formula	space group	case	theory	theoretical band gap [eV]
HfTi5Sn2O	Cm	with the lattice vectors of Ti5CrSn2O	DFT-HSE06	0.00